Computed values

At the PET-OMAD-S (machine-learned potential) level, NbTaV2C4 (space group Pmmm, #47) (remark: without LO-TO splitting) shows an ω_max(Γ) of 749 cm-1.
According to PET-OMAD-S (machine-learned potential), ZnTiN2 (space group P3m1) (remark: without LO-TO splitting) has an ω_max(Γ) of 700 cm-1.
At the r2SCAN meta-GGA level, Hg5S3SeTe (space group Imm2, #44) (remark: without LO-TO splitting) shows an ω_max(Γ) of 247 cm-1.
At the GGA-PBEsol level, Hf2NbC2 (space group R-3m) (remark: without LO-TO splitting) shows an ω_max(Γ) of 621 cm-1.
According to GGA-PBEsol, CuPdO2 (space group R-3m, #166) (remark: without LO-TO splitting) has an ω_max(Γ) of 597 cm-1.
At the MACE-MPA-0 (machine-learned potential) level, Cs2RbZn3H9 (space group R-3m) (remark: without LO-TO splitting) shows an ω_max(Γ) of 1311 cm-1.
At the GGA-PBEsol level, AlCuSTe (space group Cc, #9) (ε_biax = +3% in the (001) plane, all other strains zero) (remark: without LO-TO splitting) shows an ω_max(Γ) of 376 cm-1.
At the SevenNet-0 (machine-learned potential) level, ZnFe6Ge (space group P4/mmm, #123) (-0.8% (001) biaxial strain) (remark: without LO-TO splitting) shows an ω_max(Γ) of 227 cm-1.
According to r2SCAN meta-GGA, YCuS2 (space group P3m1) (remark: without LO-TO splitting) has an ω_max(Γ) of 342 cm-1.
According to GGA-PBEsol, Cu5La (space group F-43m, #216) (remark: without LO-TO splitting) has an ω_max(Γ) of 279 cm-1.
At the DFT-LDA level, TeF6 (space group Im-3m) (at 8 GPa) (remark: without LO-TO splitting) shows an ω_max(Γ) of 762 cm-1.
According to GGA-PBEsol, In3RhIrTi3 (space group P-6, #174) (remark: without LO-TO splitting) has an ω_max(Γ) of 261 cm-1.
According to SevenNet-0 (machine-learned potential), B2 ZnMn (remark: without LO-TO splitting) has an ω_max(Γ) of 180 cm-1.
At the GGA-PBEsol level, ZnHg5Se2Te4 (space group P3m1, #156) (remark: without LO-TO splitting) shows an ω_max(Γ) of 182 cm-1.
At the HISS level, Ce3GaN (space group Pm-3m) (remark: doubtful; without LO-TO splitting) shows an ω_max(Γ) of 347 cm-1.
At the GGA-PBEsol level, W6TaTi (space group Amm2, #38) (remark: without LO-TO splitting) shows an ω_max(Γ) of 302 cm-1.
According to r2SCAN meta-GGA, La2AsN (space group P4/mmm, #123) (remark: without LO-TO splitting) has an ω_max(Γ) of 208 cm-1.
At the GGA-PBEsol level, Y4Ca2SO7 (space group R3m, #160) (at the lattice parameters of Ca2In4SO7) (remark: without LO-TO splitting) shows an ω_max(Γ) of 583 cm-1.
According to MACE-MPA-0 (machine-learned potential), Ti2MgC (space group R3m, #160) (remark: without LO-TO splitting) has an ω_max(Γ) of 535 cm-1.
At the r2SCAN meta-GGA level, B2CTe (space group I-42d, #122) (remark: without LO-TO splitting) shows an ω_max(Γ) of 860 cm-1.
According to GGA-PBEsol, V6Mn4CoPd (space group I4/mmm) (remark: without LO-TO splitting) has an ω_max(Γ) of 341 cm-1.
According to HSEsol, InAgZr (space group F-43m, #216) (remark: without LO-TO splitting) has an ω_max(Γ) of 194 cm-1.
At the GGA-PBEsol level, Al2PSb (space group R-3m, #166) (remark: without LO-TO splitting) shows an ω_max(Γ) of 308 cm-1.
At the PET-OMAD-S (machine-learned potential) level, 2H-CuYO2 (space group P63/mmc, #194) (remark: without LO-TO splitting) shows an ω_max(Γ) of 727 cm-1.
According to r2SCAN+D3(BJ), Hf2Se3Te (space group Cm, #8) (at 4 GPa) (remark: without LO-TO splitting) has an ω_max(Γ) of 224 cm-1.
At the r2SCAN meta-GGA level, Mg2Zn3STe4 (space group R3m) (+0.5% biaxial strain in the (11-20) plane) (remark: without LO-TO splitting) shows an ω_max(Γ) of 357 cm-1.
At the r2SCAN meta-GGA level, CdBaOSe (space group P63mc, #186) (ε_biax = +1.5% in the (0001) plane, all other strains zero) (remark: without LO-TO splitting) shows an ω_max(Γ) of 502 cm-1.
At the Stillinger-Weber (force field) level, ZnHg4Se2Te3 (space group Imm2, #44) ([001], [010] shear strain component = +1.5%) (remark: without LO-TO splitting) shows an ω_max(Γ) of 288 cm-1.
According to r2SCAN meta-GGA, B2 AlRu (space group Pm-3m, #221) (-0.75% (110) biaxial strain) (remark: without LO-TO splitting) has an ω_max(Γ) of 339 cm-1.
According to MACE-MPA-0 (machine-learned potential), CrBaF6 (space group R-3m, #166) (-0.5% (0001) biaxial strain) (remark: without LO-TO splitting) has an ω_max(Γ) of 551 cm-1.
According to MACE-MPA-0 (machine-learned potential), NbCaNO2 (space group P4mm, #99) (remark: without LO-TO splitting) has an ω_max(Γ) of 788 cm-1.
At the r2SCAN meta-GGA level, LaPb2S3 (space group P-3m1, #164) (remark: without LO-TO splitting) shows an ω_max(Γ) of 216 cm-1.